DFT results

## AlSi (space group P-1)
r2SCAN meta-GGA results
crystal density: 2.29 g/cm^3
ΔE vs. competing phases: 138 meV per atom
cohesion energy: 3.99 eV per atom
density of states at the Fermi energy: 0.02 per eV per atom

## Bi2O3F (space group Amm2)
r2SCAN+rVV10 results
cell volume per atom: 16.5 Å³/atom